DFT results

According to SG4, Te-site Se in SnHgCu₂Te₄ (space group I4̄2m) (on 1 of 16 sublattice sites) (remark: doubtful: it includes the strain energy of another functional's geometry) has a substitution energy of -0.22 eV.